a-GaZnO (Ga:Zn = 1:1), O atom (bonded to 2 Ga and 1 Zn; 3.04 Å from the defect) at interstitial H (charge -1; as H on metal; nearest metals Zn at 1.7 Å, Zn at 1.7 Å, Zn at 3.2 Å, Ga at 3.3 Å and Ga at 3.3 Å) / r2SCAN (remark: such values missed their lab check; a learned potential made the glass; usually not the lowest form at this charge) / ¹⁷O C_Q 5.32 MHz / EFG asymmetry parameter η 0.59
AlN(10-10) slab with each top Al terminated by a single NH2 and each top N by a single H, surface N atom (bonded to 2 H and Al, and to Mo of the adsorbate; 0.1 Å above the adsorbate-free surface's top heavy atom) beside intact adsorbed MoO2Cl2, θ = 1.08 nm⁻² / HSE06 ΔSCF on r2SCAN+rVV10 geometries (remark: its lab check passed, but had no case like this) / N 1s core-level binding energy (CLBE, from the surface's pre-adsorption vacuum level, aligned to one measured peak) 402.26 eV / binding energy offset of the nitrogen 1s photoemission peak from the substrate's own peak 1.32 eV
the third intermediate in the aqueous cleavage of the Si-O bond of Si(OH)F2-OSiH3 (a cluster model of SiO2) by HF, 1 further explicit water, etchant at 1 mol/L, associative path; at this point: adduct / B3LYP-D4/C-PCM / interatomic distance r(Si-O) for the bond to the departing group 1.876 Å
Zn_4 cluster on monolayer WS2, unreacted with the surface / PBEsol (remark: the same calculation in r2SCAN+rVV10 missed its lab check) / total energy difference, heaped or upright configuration minus flat-lying configuration -0.23 eV
vitreous GeSe, reaction Ge-Ge + H2 → Ge-H + H-Ge of one molecule with one Ge-Ge bond, mean of representative bonds, n = 3 / r2SCAN+rVV10 (remark: barely checked against measurements; a learned potential made the glass; probably about 0.2 eV too low, to judge by coupled cluster on molecules; many such bonds gave no path; a higher saddle may lie on the way) / energy barrier relative to the most stable pre-reaction complex at the bond 1.15 eV
low quartz (silicon dioxide), gallium–sodium defect pair (Ga_Si–Na_i), charge +1, spin 1/2, about C1 symmetry, nucleus: Ga with 4 O at 1.75 to 1.97 Å, part of the defect, 1.97 Å from the atom with the most spin / r2SCAN on HSE06 geometries (remark: HSE06, which gave the structure, may spread the hole too far; the isotropic part lacks core polarization; in a test radical the isotropic part was over 25% off the all-electron value) / gallium-69 contact hyperfine constant -63.9 MHz / ⁶⁹Ga anisotropic hyperfine parameter b (A∥ = a + 2b) -1.58 MHz
tetragonal rutile stannic oxide, aluminum–aluminum defect pair (Al_Sn–Al_Sn), lowest formation energy configuration for each q / HSEsol (remark: the supercell may bias an open shell's anisotropy; not checked against measurements) / strain derivative of the formation energy in charge state 0 under tensile biaxial strain in the (001) plane 152 meV/% / dE_f/dε for uniaxial stress ∥ [100] (ε > 0 in tension, q = 0, min. over orientations) 27 meV/% / strain derivative of the defect formation energy for uniaxial stress along [100] (tensile strain positive), charge state 0, maximum over defect orientations 33 meV/%
fluorinated (111) surface of cubic bixbyite Y2O3 with 3.1 bridging F atoms per nm², O atom (in ClMoO2; bonded to Mo) of reacted MoO2Cl2 (split into ClMoO2 (on O and Y) and Cl (on Y)), θ = 0.52 nm⁻² / HSE06 ΔSCF on r2SCAN+rVV10 geometries (remark: not checked against measurements; other products may be lower; less sure, as electrons probably drifted into a level that the hole pulls down) / O 1s binding energy shift relative to O bonded to Mo in gas-phase MoO2Cl2 -2.01 eV
O vacancy near the interface of an amorphous SiO2 layer on a MoS2 monolayer, 2.5 Å into the amorphous SiO2 from interface 1, total charge 0, reaction: Si-Si + NH3 → Si-NH2 + H-Si / HISS + transition-state theory with a kT/h prefactor (remark: one path at one site in one model; not checked against measurements) / log10 of the ZPE-corrected forward rate constant in s⁻¹ at 125 °C -5.3 / log10 of the ZPE-corrected forward rate constant in s⁻¹ at 400 °C 2.4 / log10 of the ZPE-corrected reverse rate constant in s⁻¹ at 125 °C -25.7 / log10 of the ZPE-corrected reverse rate constant in s⁻¹ at 400 °C -9.7
a-GaZnO (Ga:Zn = 1:5), O atom (neighbours Zn at 1.87 Å (which has 4 O), Ga at 1.87 Å (3 O), Zn at 1.91 Å (4 O); 2.42 Å from the defect) at an O vacancy (charge 0; the missing O was bonded to 1 Ga and 3 Zn; nearest metals Ga at 1.5 Å, Zn at 1.6 Å, Zn at 2.7 Å, Zn at 2.8 Å and Zn at 3.1 Å) / r2SCAN with half a core hole (remark: such values missed their lab check; a learned potential made the glass) / O K-edge XAS onset shift vs. the same atom in the defect-free structure -0.57 eV / centre-of-gravity shift of the O K-edge absorption spectrum with respect to the same atom in the defect-free cell 0.20 eV
amorphous InGaZnO4, O atom (bonded to 2 In and 1 Ga; 2.86 Å from the defect) at an O vacancy with one H 4.1 Å away (charge -1; as H on metal; the missing O was bonded to 2 Ga and 1 Zn; the metals nearest to the vacant site are In at 2.0 Å, In at 2.1 Å, In at 2.4 Å, Ga at 2.8 Å and Ga at 3.5 Å) / r2SCAN (remark: such values missed their lab check; a learned potential made the glass; it may ionize in a larger cell; metals trap two of the electrons, and in HSE06 such forms are almost never as stable as charge +1) / ¹⁷O C_Q -4.67 MHz / EFG asymmetry parameter η 0.64
H-covered Ru(0001) (θ = 1 ML, fcc sites), C atom (bonded to 2 H and 2 C) of intact adsorbed (3-aminopropyl)triethoxysilane, θ = 0.63 nm⁻² / r2SCAN on r2SCAN+rVV10 geometries (remark: at best metastable, as a reacted form is lower) / ground-state q_Bader(C) -0.02 e
Si0.5Ge0.5(100) with OH and H coadsorbed at the Si and Ge sites, respectively, of every dimer, on alternate sides of the row, N atom (in C8H26N4Sn; bonded to 2 C and Sn) of reacted Sn(NMe2)4 (turned into C8H26N4Sn (with H2 from the slab, on Ge)), θ = 0.82 nm⁻² / r2SCAN ΔSCF on r2SCAN+rVV10 geometries (remark: its lab check passed, but had no case like this; one random arrangement of the alloy; other products may be lower) / N 1s core-level binding energy (CLBE, from the surface's pre-adsorption vacuum level, aligned to one measured peak) 402.44 eV
monoclinic zirconium oxide, yttrium dopant on a zirconium site, charge 0, spin 1/2, about C1 symmetry, nucleus: Zr with 7 O at 2.05 to 2.25 Å, 2.17 Å from the atom with the most spin / DD-PBE0 on HSE06 geometries (remark: a lower, rearranged state exists; the isotropic part lacks core polarization) / ⁹¹Zr anisotropic hyperfine coupling constant b (A∥ = a + 2b) 0.54 MHz
substitutional C on the Si site near the SiO2/4H-SiC(11-20) interface, interface 1, site 0.9 Å inside 4H-SiC, with 3 C and 1 O nearest neighbours bonded / r2SCAN (remark: one site in one model; shallow levels aren't counted) / lowest-formation-energy charge state with the Fermi level at the valence band edge of 4H-SiC 0.00 e / stable defect charge in the n-type limit (EF = E_CBM) of 4H-SiC -1 e
In-Ga-Zn oxide (amorphous, 2:1:1 metal atomic ratio), O atom (bonded to 3 In and 1 Ga; 3.39 Å from the defect) at an O vacancy (charge 0; the missing O was bonded to 1 In and 2 Ga; nearest metals In at 1.6 Å, Ga at 1.7 Å, Ga at 2.2 Å, Zn at 3.4 Å and Zn at 3.5 Å) / r2SCAN (remark: not checked against measurements; a learned potential made the glass; with the core hole its sign may differ) / initial-state contribution to the O 1s binding energy shift from the average over O atoms in the defect-free film 0.59 eV / O 1s binding energy shift without final-state effects, relative to the same atom in the absence of the defect 0.32 eV